At the ωB97M-V//ωB97X-D3(BJ) level, the gas-phase dissociation Mo(NtBu)F⁺ → Mo(NtBu)⁺ + F (remark: not checked against measurements) shows a dissociation energy at 0 K of 4.72 eV.
At the HSE06 on r2SCAN geometries level, an O atom (bonded to 3 Ga; 1.69 Å from the defect) at interstitial H (charge +1; as a hydroxyl; nearest metals Ga at 2.4 Å, Ga at 2.5 Å, Ga at 2.6 Å, Ga at 2.7 Å and Ga at 3.2 Å) in amorphous Ga₂O₃ (remark: such values missed their lab check; a learned potential made the glass) shows a quadrupole coupling C_Q of ¹⁷O of 4.88 MHz.
According to transition-state theory with Eckart tunneling on PBE0-D3(BJ)//ωB97X-D3(BJ), the gas-phase silylation InF3 + SiH4 → In(SiH3)F2 + HF (remark: not checked against measurements) has a log10 of the rate constant in cm³ molecule⁻¹ s⁻¹ (100 °C, high-pressure limit) of -21.6, a log10 of the rate constant in cm³ molecule⁻¹ s⁻¹ (200 °C, high-pressure limit) of -19.7, a log10 of the rate constant in cm³ molecule⁻¹ s⁻¹ (300 °C, high-pressure limit) of -18.4 and a log10 of the rate constant in cm³ molecule⁻¹ s⁻¹ (400 °C, high-pressure limit) of -17.4.
According to ωB97X-D3(BJ), gaseous NS⁺ (singlet, cation of: nitrogen monosulfide) has a zero-point energy of 0.098 eV and a harmonic wavenumber of 1578 cm-1.
At the r2SCAN+rVV10//rev-vdW-DF2 level, the loss of one H atom from adsorbed CH₃NH to the Rh(111) surface, leaving CH₂NH* and H* (remark: not checked against measurements; the slab's lower magnetic state isn't used) shows a reaction energy (each species adsorbed separately) of -0.22 eV.
At the harmonic transition-state theory on r2SCAN+rVV10//rev-vdW-DF2 level, HCOOH* → HCOO* + H* on Mo(110) already carrying 6.2 × 10¹⁴ O adatoms/cm² (lateral cell area: 1.12 nm²) (remark: the same calculation in rev-vdW-DF2 missed its lab check on clean surfaces' barriers; the layer rearranges into a higher form than its reference, and a lower one may exist; the barrier may be too high, as the path starts above the reactants' lowest state) shows a log10 of the forward rate constant in s⁻¹ (200 °C) of 9.5, a log10 of the forward rate constant in s⁻¹ (300 °C) of 10.4 and a log10 of the forward rate constant in s⁻¹ (400 °C) of 11.0.
According to r2SCAN+rVV10, H2 adsorbed on a full inhibitor layer of aniline (bound by aniline → C6H6N* + ½ H2; 1.9 per nm²) on clean Ru(0001) surface (slab cell with a surface area of 1.57 nm²) has a change in the cell's dipole moment on adsorption (positive if its positive end points outward) of 0.02 e Å, a change in work function on adsorption of -0.03 eV, a zero-point correction to the adsorption energy of 0.12 eV and a harmonic entropy of adsorption (250 °C, 1 bar) of -116 J/(mol K).
At the HISS level, the Li_Zr defect in monoclinic zirconia (N↑ − N↓ equivalent to 1 μB at q = -2 and 0 μB at q = -3) (remark: one charge is never the lowest (negative U); the host also self-traps holes; from an extrapolated curve; such barriers missed their lab check, and real ones can be far lower) shows a classical capture barrier from the configuration-coordinate curves (hole capture at charge -3) of 0.02 eV.
At the r2SCAN+rVV10 level, polar o-ZrO₂ with 3.12% of the cations replaced by Ca and 1.56% of the O sites left vacant as compensation ((111) film, +1% biaxial strain, Zr₃₁CaO₆₃ SQS cell, homogeneous polarization switching via the tetragonal phase) (remark: not checked against measurements) shows a switching barrier of 25.7 meV per formula unit, an energy of the reversed state relative to the start, with the dopants left in place of 11.3 meV per formula unit, a spontaneous polarization (half the charge switched along c) of 46.1 μC/cm² and a spontaneous polarization (normal to the film) of 26.5 μC/cm².
At the HSE06 level, O-vacancy defect in an a-In-Zn-O film composition of In:Zn = 1:5 (atomic) (150-atom model no. 5) (remark: a learned potential made the glass; not checked against measurements; the highest saddle's energy is only estimated) shows a long-range migration barrier from the deepest site (charge +2) of 1.45 eV.
According to r2SCAN+rVV10, the Sb_Se defect in wurtzite cadmium selenide has a Bader charge of the Sb atom (defect charge +3) of 0.51 e, a Bader charge of the Sb atom (defect charge +1) of -0.20 e and a Bader charge of the Sb atom (defect charge -1) of -0.52 e.
At the LAK on r2SCAN geometries level, an O atom (bonded to 1 In and 2 Ga at 1.84 to 2.03 Å) in In-Ga-Zn oxide (amorphous, 2:2:1 metal atomic ratio) (defect-free, melt-quenched sample 1) (remark: such values missed their lab check; a learned potential made the glass) shows a quadrupole coupling C_Q of ¹⁷O of 4.56 MHz.
At the r2SCAN-D4//ωB97X-D3(BJ) level, the gas-phase ion-pair dissociation e⁻ + NbBr₃ → NbBr₂⁺ + Br⁻ + e⁻ (remark: not checked against measurements) shows a thermochemical threshold energy at 0 K of 8.26 eV.
According to ωB97X-D3(BJ), the encounter complex for gas-phase conversion of IrCl₃ and Zn(C₂H₅)₂ into Ir(C₂H₅)Cl₂ and Zn(C₂H₅)Cl by ligand exchange (2S+1 = 3) has a Zn-Cl distance (bond that the reaction forms) of 2.37 Å and a Zn-Cl Mayer bond order (bond that the reaction forms) of 0.49.
At the r2SCAN+rVV10 level, the reaction Si-O + NH3 → Si-NH2 + H-O of one molecule with one Si-O bond in amorphous carbon-doped silicon oxide (SiCOH) with a methyl/Si molar ratio of two thirds (represented by Si₂₇C₁₈O₄₅H₅₄) (at one typical 1.61 Å bond of the attacked SiO4 unit, leaving O shared by 2 Si with a bond angle of 145°, product-state values) (remark: the glass is a bond-switching model) shows a distance from the attacked Si to the leaving O of 3.51 Å, a distance from the attacked Si to the molecule's N of 1.71 Å, a distance from the molecule's N to the transferred H of 1.79 Å and a distance from the leaving O to the transferred H of 0.99 Å.
According to r2SCAN-D4//ωB97X-D3(BJ), the gas-phase ion-pair formation e⁻ + CoH(chd) → CoH⁻ + chd⁺ + e⁻ (chd: 1,3-cyclohexadiene) (remark: not checked against measurements; a ground state's spin is unsure) has a thermochemical threshold energy at 0 K of 9.04 eV.
At the PBEsol level, layered hexagonal AlN doped with 16.7 cat% In, held flat (epitaxially strained to the (0001) plane of the wurtzite phase at -2% biaxial strain, single Al₄₀In₈N₄₈ SQS) (remark: not checked against measurements) shows an energy relative to the wurtzite film of 628.5 meV per formula unit.
According to HSE06, the Sn_Ga–N_O center in IGZO (InGaZnO₄) (space group No. 10) (Ga and Zn ordered in rows, charge +1, spin 1/2, on the O site with 2 Ga and 2 Zn at a mean 2.03 Å, about C1 symmetry, nucleus: Sn with 4 O at 1.96 to 2.14 Å and 1 N at 2.03 Å, part of the defect, 2.03 Å from the atom with the most spin) has a net spin on the atom (in its Voronoi cell) of -0.007 electrons, a net s spin on the atom (in its PAW sphere) of -0.008 electrons, a net p spin on the atom (in its PAW sphere) of -0.010 electrons, a net d spin on the atom (in its PAW sphere) of 0.004 electrons and a net f spin on the atom (in its PAW sphere) of 0.006 electrons.
According to r2SCAN, an O atom (bonded to 1 In and 2 Ga; 2.82 Å from the defect) at an O vacancy holding two H (charge 0; as two H on metals; the missing O was bonded to 3 In and 1 Zn; nearest metals In at 2.0 Å, In at 2.2 Å, In at 2.3 Å, Zn at 3.1 Å and Ga at 3.6 Å) in In-Ga-Zn oxide (amorphous, 2:1:1 metal atomic ratio) (remark: such values missed their lab check; a learned potential made the glass) has a quadrupole coupling C_Q of ¹⁷O of 4.75 MHz and a field-gradient asymmetry η of 0.46.
At the scalar-relativistic r2SCAN level, a single gas-phase pair of neutral Ga and Ba atoms (lowest electronic state found, interaction energy divided by the bare nuclear Coulomb repulsion) (remark: not checked against measurements) shows a screening function (2.2 Å apart) of 0.000113, a screening function (2.4 Å apart) of -2.03e-05 and a screening function (2.6 Å apart) of -0.000104.
At the PBEsol level, NiScC₂ (space group No. 129) (r2SCAN-relaxed structure) shows a mean Fermi velocity of 3.97 ×10⁵ m/s.
At the r2SCAN+rVV10 level, an unsupported 8-cation-layer (011) slab cleaved from ferroelectric o-HfO₂ (Pca21) (polar c axis, 3 O replaced with F (2 F per O) on each face of a 37 Å² surface cell) (remark: not checked against measurements) shows a mean bond length of F bound to 1 cation (at the polarization's negative face) of 1.89 Å, a mean Bader charge of F bound to 1 cation (at the polarization's negative face) of -0.66 e, a mean bond length of F bound to 2 cations (at the polarization's negative face) of 2.16 Å, a mean Bader charge of F bound to 2 cations (at the polarization's negative face) of -0.76 e, a mean bond length of F bound to 3 cations (at the polarization's negative face) of 2.20 Å and a mean Bader charge of F bound to 3 cations (at the polarization's negative face) of -0.76 e.
According to PBE0-D3(BJ)/SMD//B3LYP-D4, the aqueous cleavage of the Si-O bond of Si((CH2)3NH2)(OH)2-OSiH3 (a cluster model of a low-k film or a silane's monolayer) by water (microsolvated by 3 additional waters, in pure water, associative channel) (remark: this method missed its lab check) has a Gibbs energy barrier at 25 °C (largest rise from the reactants or any minimum reached first) of 68.9 kJ/mol and a log10 of the Eyring rate per bond in s⁻¹ (25 °C, in pure water) of 0.7.
According to ωB97M-V//ωB97X-D3(BJ), the gas-phase dissociation GeMe3Et → GeMe3 + C2H5 (remark: not checked against measurements) has a bond dissociation energy at 0 K of 3.27 eV.
At the r2SCAN level, an O atom (bonded to 2 In, 1 Ga and 1 Zn; 3.72 Å from the defect) at interstitial H (charge +1; as a hydroxyl; nearest metals In at 2.5 Å, In at 2.7 Å, In at 2.7 Å, In at 2.9 Å and Ga at 2.9 Å) in In-Ga-Zn oxide (amorphous, 3:2:1 metal atomic ratio) (remark: such values missed their lab check; a learned potential made the glass) shows a quadrupole coupling C_Q of ¹⁷O of -1.76 MHz and a field-gradient asymmetry η of 0.72.
According to PBEsol, the band of the antisymmetric Si-O stretch of O bonded to two Si (the higher in wavenumber of 2 such; one mode per cell) at the reacting site after the step O-H* + O-SiMe2(NMe2)* → (O)2SiMe2* + HNMe2 (earlier: SiMe2(NMe2)2 binds at O-H and loses NMe2 as HNMe2) on amorphous SiO2 with 4.1 OH per nm² (1.5 nm² cell) (remark: not checked against measurements; one small patch, and a learned potential made the glass; the product may have lower forms) has an infrared intensity (per cell, field normal to the surface) of 340 km/mol.
According to rev-vdW-DF2//r2SCAN+rVV10, the removal of one surface atom as GeF4(g) on initially bare Si0.5Ge0.5(100), with buckled dimers (p(2×2)), after adsorbing 3.3 F per nm² (A = 1.23 nm² per surface cell) (remark: not checked against measurements; an upper bound; one random arrangement of the alloy) has a removal energy (at the easiest site found, with any ligands taken from the surface) of 7.37 eV.
According to r2SCAN + spin-orbit coupling, Ga₃Lu (space group No. 221) (r2SCAN-relaxed structure) has a mean Fermi velocity of 10.3 ×10⁵ m/s.
According to r2SCAN on r2SCAN+rVV10 geometries, a cubic MgO (210) slab model (rock salt, Fm-3m, 16 cation layers, no substrate) (2 by 1 cell, each surface having taken up 2 HF for every 39 Å²) (remark: not checked against measurements; sensitive to the arrangement of H) has a magnitude of the difference between its faces' vacuum levels of 0.00 eV.
According to r2SCAN with HSE06 band edges, the Nᵢ defect in alpha-alumina (space group No. 167) (optimal growth conditions for doping, N at -1.03 eV on a chemical-potential scale where the pure element is 0) (remark: a lower state may be missing; an unsure finite-size correction; not checked against measurements) has a formation energy with Fermi level at valence band top (charge +3) of 1.31 eV.
According to ωB97M-V//ωB97X-D3(BJ), gaseous TaCl3 (name: tantalum trichloride) (remark: not checked against measurements; a ground state's spin is unsure; spin-contaminated) has a vertical ionization energy of 7.82 eV, an adiabatic ionization energy of 7.69 eV, a vertical electron affinity of 1.05 eV and an adiabatic electron affinity of 1.27 eV.
At the HSE06 level, the Cuᵢ defect in ordered PbZr₀.₅Ti₀.₅O₃ (space group No. 160) (remark: a lower state may be missing; this method missed its lab check on levels) shows a zero phonon line (electron capture at charge +2) of 1.99 eV, a relaxation energy (electron capture at charge +2) of 1.19 eV, a mean phonon energy (electron capture at charge +2) of 60 meV, a classical barrier to nonradiative capture (electron capture at charge +2) of 0.13 eV, an emission peak if radiative (electron capture at charge +2) of 0.79 eV and an emission width at 300 K (electron capture at charge +2) of 0.69 eV.